Calculated properties

1. decomposition of adsorbed CHC(C)CC to adsorbed CCCC and adsorbed CH on Al/Ru-terminated RuAl(110): harmonic transition-state theory on r²SCAN+rVV10//rev-vdW-DF2 (remark: the same calculation in rev-vdW-DF2 missed its lab check on barriers; the slab's lower magnetic state isn't used) log10(k1/s⁻¹), forward step, T = 200 °C 9.8, log10(k1/s⁻¹), forward step, T = 300 °C 10.5, log10(k1/s⁻¹), forward step, T = 400 °C 10.9, base-10 logarithm of the per-site reverse rate constant in s⁻¹ at 300 °C and unit coverages 0.7
2. pristine Cu(110), C atom (in C2H6Al; bonded to 3 H and Al) of the adsorbed product of the step AlMe3 → AlMe2* + Me*, adsorbed at an areal density of 0.93/nm²: r²SCAN ΔSCF on r²SCAN+rVV10 geometries (remark: its lab check passed, but had no case like this; the product may have lower forms) C 1s binding energy (referenced to the Fermi level, calibrated to one measured line) 283.36 eV
3. hydroxylated monoclinic HfO2(-111) surface (2.3 terminal OH/nm², 2.3 bridging OH/nm²), surface O atom (bonded to 2 Hf, and to Ga of the adsorbate; 0.7 Å below the adsorbate-free surface's top heavy atom) beside the adsorbed product of the step O-GaEt2* + H2O → O-GaEt(OH)* + C2H6 (earlier: GaEt3 binds at O-H and loses Et as C2H6), adsorbed at an areal density of 0.76/nm²: r²SCAN ΔSCF on r²SCAN+rVV10 geometries (remark: its lab check passed, but had no case like this; the product may have lower forms) O 1s BE (vs. E_vac of the adsorbate-free surface, one-point calibration to experiment) 535.14 eV, O 1s core-level shift with respect to the substrate line -0.07 eV, initial-state component of the O 1s binding energy shift with respect to the substrate line -0.38 eV, relaxation contribution to the O 1s chemical shift with respect to the substrate peak 0.31 eV
4. freestanding (100)-oriented Hf0.5Zr0.5O2 thin film 6 cation layers thick, cut from the ferroelectric orthorhombic Pca2_1 phase, polar axis c, Hf and Zr in alternate planes, 1×2 cell, bare, doped with 1 N for O and 1 F for O per 51 Å² cell, dopants in the middle layers: r²SCAN+rVV10 (remark: not checked against measurements; the doped film is only metastable; its sign can depend on which middle layer the dopants took) doping-induced change in the work function difference between faces (initially higher vacuum-level face minus initially lower) -0.43 eV
5. gas-phase dissociative ionization e⁻ + YEt2(OH) → YEt(OH)⁺ (rearranged) + C2H5 + 2 e⁻: CCSD(T)//ωB97X-D3(BJ) (remark: not checked against measurements) 0 K thermochemical limit for the reaction 8.10 eV
6. cyclo[C(CH3)(O)CHCHCHCH](ads) → CH3C(O)CHCHCHCH(ads) on Pt(111): optB88-vdW//rev-vdW-DF2 (remark: the same calculation in rev-vdW-DF2 missed its lab check) activation energy (Ea) relative to the adsorbed reactant state 0.82 eV
7. the reaction SiH2I2* → SiHI2* + H* on Si-terminated C54-TiSi2(111) precovered with 8.8 Br per nm², 1.36 nm² cell: harmonic transition-state theory on rev-vdW-DF2 (remark: this method missed its lab check on clean surfaces' barriers; the layer has a lower arrangement that the search missed; the barrier may be too high, as the path starts above the reactants' lowest state; the surface itself rearranges; counts from the reactant's rearranged layer; the top may be too high, as its layer is in a higher form than the reactant's; the search may have missed a lower arrangement of the layer; may include a further rebuilding of the surface; the layer is metastable) common logarithm of the reaction probability per surface collision from the gas phase at 300 °C, layer blocking not included -18.3
8. tungsten (W) (space group Im-3m), ordered In-for-W substitution (1 per 16 W sites), W15In (Pm-3m), neutral cell, [100] uniaxial tension with lateral and shear stresses relaxed: GGA-PBEsol (remark: not checked against measurements; earlier instabilities weren't tested) ideal tensile strength (ITS, first local maximum in true stress) 22.3 GPa, critical engineering strain εc at peak tensile stress 12.5 %, Δσ_ideal/σ_ideal(pure host) -25.1 %
9. bare GaP(110) slab, etch step *GaF2 + F2(g) → *GaF2-F + F (on 1 P), where F is shared with Ga (F2 splitting its F-F bond; once the site has reacted with 2 F2), 1.25 nm² surface cell: r²SCAN+rVV10 (remark: the molecule first splits at other atoms; the saddle covers only a later part of the step) Ga-F distance at the transition state (a bond that the reaction forms) 2.30 Å, scissile F–F bond length in the transition-state geometry 2.82 Å
10. polar o-HfO2 with 6.25% of the cations replaced by Nd and 1.56% of the O sites left vacant as compensation, (001) film, 0% biaxial strain, Hf30Nd2O63 SQS cell, single domain, axis 1 = long axis, axis 3 ∥ P (fluorite reference): GGA-PBEsol (remark: not checked against measurements) d33,f along the film normal -3.93 pm/V
11. β-Si3N4(0001) with 6.0 NH2 and 6.0 NH per nm², band of the rock of NH2 bonded to Si (one mode per cell) at the reacting site after the step N-HfCl3* + N2H4 → N-HfCl2(NHNH2)* + HCl (earlier: HfCl4 binds at N-H and loses Cl as HCl), 1.5 nm² cell: GGA-PBEsol (remark: not checked against measurements; the product may have lower forms; less sure, as it couples to atoms that were held; rough, from few k-points) total in-plane IR intensity per cell (both components added) 280 km/mol
12. gas-phase protolysis ScCp2Cl + HCOOH → Sc(HCOO)Cp2 + HCl: PW6B95-D3(BJ)//ωB97X-D3(BJ) (remark: the same calculation in ωB97M-V missed its lab check on activation energies; the saddle lies below the separated products) enthalpy of activation at 298 K (singlet pathway, from separated reactants) -29.3 kJ mol⁻¹
13. indium(III) antimonide (InSb), substitutional Pd impurity at the In site (PdIn): r²SCAN+rVV10 (remark: this charge state isn't settled) palladium Bader net charge at a total defect charge of -2 -0.48 e
14. O-vacancy–H complex near the SiO2/Si0.75Ge0.25(001) interface (Si0.75Ge0.25 strained to Si), 5.6 angstroms inside the SiO2 (amorphous) from interface 1: HSE (remark: one site in one model; not checked against measurements) dissociation energy for release of a free H atom, defect charge q = 0 in both initial and final states 1.72 eV, H BE w.r.t. isolated atom (Fermi level at Si0.75Ge0.25 VB maximum, positive = bound) 2.19 eV, H binding energy relative to the gas-phase atom (positive when bound, EF midway between the VBM and CBM of Si0.75Ge0.25) 1.74 eV, H binding energy Eb (free-atom reference, positive if bound, EF at the Si0.75Ge0.25 CBM) 1.72 eV
15. single platinum adatom at an A-type step, with its square microfacet, on Co(0001): transition-state theory on RPBE (remark: the same calculation in r2SCAN+rVV10 missed its lab check on barriers; a lower route may have been missed; the prefactor is assumed, and may be tenfold off) interlayer mass-transport rate per path, exchange mechanism, downward, at 25 °C 1.2e+07 s⁻¹, interlayer mass-transport rate per path, exchange mechanism, downward, at 100 °C 1.3e+08 s⁻¹, interlayer mass-transport rate per path, exchange mechanism, downward, at 250 °C 1.9e+09 s⁻¹, interlayer mass-transport rate per path, exchange mechanism, downward, at 400 °C 8.7e+09 s⁻¹
16. amorphous In-Ga-Zn oxide (In:Ga:Zn = 5:1:3), O atom (neighbours Zn at 1.87 Å (which has 4 O), In at 2.08 Å (5 O), In at 2.12 Å (5 O); 2.62 Å from the defect) at an O vacancy holding one H (charge -1; as H on metal; the missing O was bonded to 3 In and 1 Zn; nearest metals In at 2.0 Å, In at 2.0 Å, Zn at 2.3 Å, In at 2.5 Å and In at 3.7 Å): r²SCAN (remark: not checked against measurements; a learned potential made the glass; it may ionize in a larger cell; metals trap two of the electrons, and in HSE06 such forms are almost never as stable as charge +1; without the cell's charged background, about 0.2 eV higher per unit of positive charge; with the core hole its sign may differ) O 1s BE shift (initial state only) vs. mean O BE of the defect-free film -0.56 eV, initial-state ΔBE(O 1s) vs. the same atom without the defect -0.49 eV
17. the gas-phase protolysis SiCl2(OH)2 + H2O → SiCl(OH)3 + HCl: transition-state theory with Eckart tunneling on CCSD(T)//ωB97X-D3(BJ) (remark: the same calculation in ωB97M-V missed its lab check on rates; part of the path wasn't followed, so the barrier may be higher) log10 of the high-pressure-limit rate constant (cm³ molecule⁻¹ s⁻¹) at 100 °C -22.8, log10 of the high-pressure-limit rate constant (cm³ molecule⁻¹ s⁻¹) at 200 °C -21.0, log10 of the high-pressure-limit rate constant (cm³ molecule⁻¹ s⁻¹) at 300 °C -19.9, log10 of the high-pressure-limit rate constant (cm³ molecule⁻¹ s⁻¹) at 400 °C -19.0
18. stepped Au(100) surface with a single Mn adatom at a close-packed step: r²SCAN+rVV10 distance to the nearest Au atom at the step's foot 2.63 Å, Bader atomic charge at the step foot 0.98 e, magnitude of the Hirshfeld spin moment at the step's foot 4.65 μB
19. gaseous Sn(allyl)Cl3, name: (allyl)trichlorotin: binary-encounter-Bethe (BEB) theory on G0W0 levels//ωB97X-D3(BJ) (remark: not checked against measurements) Maxwellian electron-impact ionization rate coefficient at Te = 2 eV 4.1e-16 m³/s, Maxwellian electron-impact ionization rate coefficient at Te = 3 eV 3.9e-15 m³/s, Maxwellian electron-impact ionization rate coefficient at Te = 5 eV 2.8e-14 m³/s, Maxwellian electron-impact ionization rate coefficient at Te = 10 eV 1.5e-13 m³/s
20. the aqueous oxidation of the Si-Si bond of Si(OH)3-Si(SiH3)2GeH3 (a cluster model of SiGe) by H2O2, 3 further explicit waters, etchant at 1 mol/L, multistep oxidation: r²SCAN-D4/SMD//B3LYP-D4 (remark: this method missed its lab check) Gibbs free energy of association of the separated reactants into the reactant complex at 25 °C 8.5 kJ mol⁻¹, free energy ΔG of the reaction intermediate referenced to infinitely separated reactants (adduct, 25 °C) 50.0 kJ mol⁻¹, relative Gibbs energy of TS2 at 25 °C (forming Si-O, breaking Si-Si and O-O, transferring H, separated reactants = 0) 48.5 kJ mol⁻¹, free energy of the product complex with respect to the isolated reactants at 25 °C -495.9 kJ mol⁻¹
21. a-GeO2, one H2O molecule, at one cell's bottleneck, in a ring of 9 Ge and 9 O atoms, centred 2.26 Å from the nearest atom of the undisturbed glass, closest contact H to O 1.86 Å: transition-state theory on r²SCAN+rVV10 (remark: not checked against measurements; a learned potential made the glass; may hold only below about 10^-1 Pa; a lower path may be missing; uncertain by an order of magnitude or more; a real film may be far more permeable) log₁₀ gas permeability in mol·m/(m²·s·Pa), that cell, dilute limit, 25 °C -13.5
22. antimony tritelluride (Sb2Te3), Te PKA, Bi2Te3-type, 6 Sb nearest neighbours, 140 atoms, 0 K, lattice fixed at r2SCAN+rVV10, PKA launched about 3° off [11-20], 45° away from a bonded neighbour, passing 0.2 Å from the Te atom lying 4.3 Å ahead, one run with an 22.6 eV PKA: r²SCAN molecular dynamics excess potential energy over the defect-free crystal at t = 882.11 fs 9.00 eV, excess potential energy over the defect-free crystal at t = 1324.61 fs 7.99 eV
23. substitutional Ru at the Al site of the Σ5 (210)[001] symmetric tilt grain boundary in CsCl-type NiAl, areal solute density 1/0.73 nm⁻²: RPBE (remark: not checked against measurements) Rice-Wang change in work of separation per solute atom, solute left in its as-cleaved position (negative if embrittling) 1.38 eV
24. reaction Al(CH3CH(CH2)CH3)2* + ZrCp2Cl2* → Al(CH3CH(CH2)CH3)2Cl* + ZrCp2Cl* on Al-terminated D023-ZrAl3(110): rev-vdW-DF2 (remark: this method missed its lab check) barrier height from the separately adsorbed reactants 0.58 eV